Calculated properties

Task: estimate the r2SCAN+rVV10 result for (001)-oriented polar orthorhombic HfO2 (space group Pca2_1) between short-circuited (110)-oriented tungsten electrodes (8 cation planes thick, bcc W strained to fit the film, abrupt single-domain model, polarization counted from cubic fluorite, with 1/2 N added for each outermost cation at its top interface, polarized toward the top interface, planes counted from the interface that the polarization points away from) (remark: not checked against measurements).
Answer: out-of-plane polar cation-anion offset in cation plane 2 0.28 Å, out-of-plane polar cation-anion offset in cation plane 3 0.29 Å, out-of-plane polar cation-anion offset in cation plane 4 0.29 Å, out-of-plane polar cation-anion offset in cation plane 5 0.30 Å, out-of-plane polar cation-anion offset in cation plane 6 0.30 Å and out-of-plane polar cation-anion offset in cation plane 7 0.30 Å

Q: What does r2SCAN+rVV10 give for a short-circuited CoSi2(001)/Hf0.5Zr0.5O2(001)/CoSi2(001) capacitor with a ferroelectric Pca2_1 film and Si-terminated electrodes (8 cation planes thick, ordered alloy, fluorite-type CoSi2 strained to fit the film, abrupt single-domain model, polarization counted from cubic fluorite, with 1/2 F added for each outermost cation at its top interface, polarized toward the top interface, planes counted from the interface that the polarization points away from) (remark: not checked against measurements; the electrode is strained by up to 5.1%)?
A: The out-of-plane polar cation-anion offset in cation plane 2 is 0.29 Å, the out-of-plane polar cation-anion offset in cation plane 3 is 0.29 Å, the out-of-plane polar cation-anion offset in cation plane 4 is 0.29 Å, the out-of-plane polar cation-anion offset in cation plane 5 is 0.29 Å, the out-of-plane polar cation-anion offset in cation plane 6 is 0.30 Å and the out-of-plane polar cation-anion offset in cation plane 7 is 0.30 Å.

Task: estimate the r2SCAN+rVV10 result for an MFM capacitor at V = 0 (film: Pca21 ZrO2 (001), both electrodes: HfN (111) with N termination) (8 cation planes thick, rock-salt HfN strained to fit the film, abrupt single-domain model, polarization counted from cubic fluorite, planes counted from the interface that the polarization points away from) (remark: not checked against measurements; an electrode reconstructed).
Answer: out-of-plane polar cation-anion offset in cation plane 2 0.30 Å, out-of-plane polar cation-anion offset in cation plane 3 0.31 Å, out-of-plane polar cation-anion offset in cation plane 4 0.31 Å, out-of-plane polar cation-anion offset in cation plane 5 0.32 Å, out-of-plane polar cation-anion offset in cation plane 6 0.33 Å and out-of-plane polar cation-anion offset in cation plane 7 0.32 Å